DFT results

We ran PBEsol on V4ZnInN2 (space group P-6m2) and found that its cell volume per atom is 12.1 Å^3/atom.